MACE-MPA-0 (machine-learned potential) predicts that FeTlSe2 (No. 12) (-2% uniaxial strain along [010]) (remark: not the ground state) has an energy relative to the unstrained cell of 1.152 meV/atom and a uniaxial stress, positive in tension of -0.745 GPa. MACE-MPA-0 (machine-learned potential) predicts that SnZn2Ni3 (No. 164) (+1.2% shear strain between [11-20] and [0001]) has an energy relative to the unstrained cell of 0.178 meV/atom and a shear stress of 0.357 GPa. MACE-MPA-0 (machine-learned potential) predicts that Ir8Fe3 (No. 12) (+3.38% shear strain between [001] and [010]) has an energy relative to the unstrained cell of 10.63 meV/atom and a shear stress of 7.231 GPa. r2SCAN gives rubidium orthosilicate (Rb4SiO4) (No. 2) (-3% uniaxial strain along [100], other dimensions held) an energy relative to the unstrained cell of 3.902 meV/atom and a uniaxial stress, positive in tension of -1.935 GPa. HSE06 gives strontium stannate (SrSnO3) (No. 74) (+2% biaxial strain in the (100) plane) (remark: doubtful: two programs disagree under PBEsol) an energy relative to the unstrained cell of 10.29 meV/atom. CHGNet 0.3.0 (machine-learned potential) gives wurtzite zinc sulfide (-3% biaxial strain in the (11-20) plane) an energy relative to the unstrained cell of 10.46 meV/atom and a mean in-plane stress, positive in tension of -2.815 GPa. PBEsol gives SrPtCuGa2 (P4/nmm) (+0.5% biaxial strain in the (001) plane) an energy relative to the unstrained cell of 0.267 meV/atom and a mean in-plane stress, positive in tension of 0.290 GPa. PET-OMat-S (machine-learned potential) gives ordered In0.2Sc0.8N (No. 87) (-0.75% biaxial strain in the (001) plane) an energy relative to the unstrained cell of 1.599 meV/atom and a mean in-plane stress, positive in tension of -2.929 GPa. SevenNet-0 (machine-learned potential) gives ordered Ag2CdSi0.5Ge0.5S4 (No. 6) (+2% biaxial strain in the (001) plane, other dimensions held) an energy relative to the unstrained cell of 6.039 meV/atom and a mean in-plane stress, positive in tension of 1.995 GPa. CHGNet 0.3.0+D3(BJ) (machine-learned potential) gives Sb2Te3 (P-3m1) (+2% uniaxial strain along [1-100]) an energy relative to the unstrained cell of 0.262 meV/atom and a uniaxial stress, positive in tension of 0.135 GPa. r2SCAN+D3(BJ) predicts that MoTiNbS6 (No. 156) (-2% biaxial strain in the (0001) plane) has an energy relative to the unstrained cell of 12.42 meV/atom and a mean in-plane stress, positive in tension of -5.413 GPa. PET-OMAD-S (machine-learned potential) predicts that BaIrRh2In4 (R-3m) (+3% biaxial strain in the (11-20) plane) has an energy relative to the unstrained cell of 13.29 meV/atom and a mean in-plane stress, positive in tension of 2.999 GPa. PBEsol predicts that Hg5MgS2Te4 (No. 156) (+2.4% biaxial strain in the (0001) plane) has an energy relative to the unstrained cell of 7.978 meV/atom and a mean in-plane stress, positive in tension of 1.726 GPa. MEAM (force field) predicts that MnNi2 (C2/m) (+2.25% uniaxial strain along [010]) has an energy relative to the unstrained cell of 2.979 meV/atom and a uniaxial stress, positive in tension of 3.587 GPa. PET-OMat-S (machine-learned potential) predicts that PbSiGe2 (Amm2) (+1.6% uniaxial strain along [100], other dimensions held) has an energy relative to the unstrained cell of 1.802 meV/atom and a uniaxial stress, positive in tension of 1.333 GPa. MACE-MPA-0 (machine-learned potential) gives InGaAl10N10As2 (P1) (+1% uniaxial strain along [100]) an energy relative to the unstrained cell of 0.646 meV/atom and a uniaxial stress, positive in tension of 1.640 GPa. EAM (force field) gives AlCu3Pt4 (No. 139) (-2% biaxial strain in the (001) plane) (remark: doubtful: it relaxed to a cell whose proportions differ from the given one's by over 8%) an energy relative to the unstrained cell of 5.418 meV/atom and a mean in-plane stress, positive in tension of -3.335 GPa. MACE-MPA-0 (machine-learned potential) predicts that palmierite-type strontium orthovanadate (-1% biaxial strain in the (10-10) plane) has an energy relative to the unstrained cell of 1.384 meV/atom and a mean in-plane stress, positive in tension of -1.534 GPa. r2SCAN predicts that ordered Mg3PdAl0.5Ga0.5 (No. 25) (+1% uniaxial strain along [010], other dimensions held) (remark: doubtful) has an energy relative to the unstrained cell of 0.465 meV/atom. SevenNet-0 (machine-learned potential) gives LiLa2FeO6 (R-3) (-0.75% uniaxial strain along [0001]) (remark: not the ground state) an energy relative to the unstrained cell of 0.213 meV/atom and a uniaxial stress, positive in tension of -0.814 GPa. MACE-MPA-0 (machine-learned potential) predicts that MnCoFe2 (P4/mmm) (+1.5% uniaxial strain along [001], other dimensions held) has an energy relative to the unstrained cell of 1.695 meV/atom and a uniaxial stress, positive in tension of 3.079 GPa. r2SCAN predicts that SnZrHf4N8 (No. 38) (+2.4% uniaxial strain along [010], other dimensions held) (remark: doubtful) has an energy relative to the unstrained cell of 11.68 meV/atom. PET-OMAD-S (machine-learned potential) gives Nb9Ta2 (No. 12) (+1.5% uniaxial strain along [001]) an energy relative to the unstrained cell of 0.594 meV/atom and a uniaxial stress, positive in tension of 0.724 GPa. PBEsol gives Ga3Co2Fe (No. 123) (+3% biaxial strain in the (001) plane) (remark: doubtful) an energy relative to the unstrained cell of 17.96 meV/atom.